First-principles data

exchange reaction VOCl3(g) + SiH2Cl2(g) → VH(O)Cl2(g) + SiHCl3(g)
functional: ωB97M-V//ωB97X-D3(BJ)
Eckart tunneling coefficient of the highest-lying transition state at 100 °C: 1
Eckart tunneling coefficient of the highest-lying transition state at 200 °C: 1
Eckart tunneling coefficient of the highest-lying transition state at 300 °C: 1
Eckart tunneling coefficient of the highest-lying transition state at 400 °C: 1

the gas-phase protolysis Ru(acac)2(CO)2 + HI → Ru(acac)I(CO)2 + Hacac, Hacac: acetylacetone (enol), acac: acetylacetonate
functional: ωB97M-V//ωB97X-D3(BJ) (ωB97X-V for some structures)
Eckart tunneling coefficient of the highest-lying transition state at 100 °C: 1
Eckart tunneling coefficient of the highest-lying transition state at 200 °C: 1
Eckart tunneling coefficient of the highest-lying transition state at 300 °C: 1
Eckart tunneling coefficient of the highest-lying transition state at 400 °C: 1

insertion channel of the gas-phase SiF2 + SiCl(CH3)3 reaction leading to CH3Si(CH3)2SiClF2
functional: ωB97M-V//ωB97X-D3(BJ)
Eckart tunneling coefficient of the highest-lying transition state at 100 °C: 1
Eckart tunneling coefficient of the highest-lying transition state at 200 °C: 1
Eckart tunneling coefficient of the highest-lying transition state at 300 °C: 1
Eckart tunneling coefficient of the highest-lying transition state at 400 °C: 1

reaction of SiHF3 with H2 to form SiH2F2 and HF in the gas phase
functional: ωB97M-V//ωB97X-D3(BJ)
Eckart tunneling coefficient of the highest-lying transition state at 100 °C: 2.2
Eckart tunneling coefficient of the highest-lying transition state at 200 °C: 1.6
Eckart tunneling coefficient of the highest-lying transition state at 300 °C: 1.4
Eckart tunneling coefficient of the highest-lying transition state at 400 °C: 1.3

exchange reaction Al(CH3)2Cl(g) + SiCl(CH3)3(g) → Al(CH3)Cl2(g) + Si(CH3)4(g)
functional: ωB97M-V//ωB97X-D3(BJ)
Eckart tunneling coefficient of the highest-lying transition state at 100 °C: 1
Eckart tunneling coefficient of the highest-lying transition state at 200 °C: 1
Eckart tunneling coefficient of the highest-lying transition state at 300 °C: 1
Eckart tunneling coefficient of the highest-lying transition state at 400 °C: 1

gas-phase abstraction Cu(P(CH3)3)(acac) + Cl → Cu(P(CH2)(CH3)2)(acac) + HCl, acac: acetylacetonate
functional: ωB97M-V//ωB97X-D3(BJ)
Eckart tunneling coefficient of the highest-lying transition state at 100 °C: 1
Eckart tunneling coefficient of the highest-lying transition state at 200 °C: 1
Eckart tunneling coefficient of the highest-lying transition state at 300 °C: 1
Eckart tunneling coefficient of the highest-lying transition state at 400 °C: 1

reaction of SiCl4 with CH3SH to form SiCl3SCH3 and HCl in the gas phase
functional: ωB97M-V//ωB97X-D3(BJ)
Eckart tunneling coefficient of the highest-lying transition state at 100 °C: 1.3
Eckart tunneling coefficient of the highest-lying transition state at 200 °C: 1.2
Eckart tunneling coefficient of the highest-lying transition state at 300 °C: 1.1
Eckart tunneling coefficient of the highest-lying transition state at 400 °C: 1.1

reaction RuOF4 + (CH3)3CNH2 → RuO((CH3)3CNH)F3 + HF in the gas phase
functional: ωB97M-V//ωB97X-D3(BJ)
Eckart tunneling coefficient of the highest-lying transition state at 100 °C: 1
Eckart tunneling coefficient of the highest-lying transition state at 200 °C: 1
Eckart tunneling coefficient of the highest-lying transition state at 300 °C: 1
Eckart tunneling coefficient of the highest-lying transition state at 400 °C: 1

gas-phase oxygen transfer Cu(hfac) + N2O → CuO(hfac) + N2, hfac: hexafluoroacetylacetonate
functional: ωB97M-V//ωB97X-D3(BJ)
remark: spin-contaminated
singlet-path transmission coefficient κ (Eckart tunneling, highest TS, 100 °C): 1.3
singlet-path transmission coefficient κ (Eckart tunneling, highest TS, 200 °C): 1.2
singlet-path transmission coefficient κ (Eckart tunneling, highest TS, 300 °C): 1.1
singlet-path transmission coefficient κ (Eckart tunneling, highest TS, 400 °C): 1.1

reaction of W(OH)Cl5 with H2O to form W(OH)2Cl4 and HCl in the gas phase
functional: ωB97M-V//ωB97X-D3(BJ)
Eckart tunneling coefficient of the highest-lying transition state at 100 °C: 1.5
Eckart tunneling coefficient of the highest-lying transition state at 200 °C: 1.3
Eckart tunneling coefficient of the highest-lying transition state at 300 °C: 1.2
Eckart tunneling coefficient of the highest-lying transition state at 400 °C: 1.1

reaction of W(CH3)5(OH) with H2O to form W(CH3)4(OH)2 and CH4 in the gas phase
functional: ωB97M-V//ωB97X-D3(BJ)
Eckart tunneling coefficient of the highest-lying transition state at 100 °C: 3.1
Eckart tunneling coefficient of the highest-lying transition state at 200 °C: 1.9
Eckart tunneling coefficient of the highest-lying transition state at 300 °C: 1.6
Eckart tunneling coefficient of the highest-lying transition state at 400 °C: 1.4

gas-phase reaction Mo(MeCp)(CO)2(NO) + Si(NH2)4 → Mo(NHSi(NH2)3)(CO)2(NO) + MeCpH, second reactant: a molecular model of an amino group; surface modeled: silicon nitride; MeCpH: 1-methylcyclopentadiene
functional: ωB97M-V//ωB97X-D3(BJ) (ωB97X-V for some structures)
remark: another of the model's groups binds in the highest saddle, which may lie too low
Eckart tunneling coefficient of the highest-lying transition state at 100 °C: 1
Eckart tunneling coefficient of the highest-lying transition state at 200 °C: 1
Eckart tunneling coefficient of the highest-lying transition state at 300 °C: 1
Eckart tunneling coefficient of the highest-lying transition state at 400 °C: 1

the gas-phase protolysis Rh(OH)2F4 + H2O → Rh(OH)3F3 + HF
functional: ωB97M-V//ωB97X-D3(BJ)
Eckart tunneling coefficient of the highest-lying transition state at 100 °C: 1
Eckart tunneling coefficient of the highest-lying transition state at 200 °C: 1
Eckart tunneling coefficient of the highest-lying transition state at 300 °C: 1
Eckart tunneling coefficient of the highest-lying transition state at 400 °C: 1

the gas-phase ligand exchange RuF5 + GeH4 → RuHF4 + GeH3F
functional: ωB97M-V//ωB97X-D3(BJ)
Eckart tunneling coefficient of the highest-lying transition state at 100 °C: 1
Eckart tunneling coefficient of the highest-lying transition state at 200 °C: 1
Eckart tunneling coefficient of the highest-lying transition state at 300 °C: 1
Eckart tunneling coefficient of the highest-lying transition state at 400 °C: 1

vapor-phase exchange reaction [Hf(N(CH3)2)4] + SiH(CH3)3 → [HfH(N(CH3)2)3] + Si(CH3)3(N(CH3)2)
functional: ωB97M-V//ωB97X-D3(BJ)
Eckart tunneling coefficient of the highest-lying transition state at 100 °C: 1
Eckart tunneling coefficient of the highest-lying transition state at 200 °C: 1
Eckart tunneling coefficient of the highest-lying transition state at 300 °C: 1
Eckart tunneling coefficient of the highest-lying transition state at 400 °C: 1

the gas-phase ligand exchange RhCl3 + Si2H6 → RhHCl2 + SiH3SiH2Cl
functional: ωB97M-V//ωB97X-D3(BJ)
Eckart tunneling correction factor at 100 °C for the highest transition state on the triplet path: 1
Eckart tunneling correction factor at 200 °C for the highest transition state on the triplet path: 1
Eckart tunneling correction factor at 300 °C for the highest transition state on the triplet path: 1
Eckart tunneling correction factor at 400 °C for the highest transition state on the triplet path: 1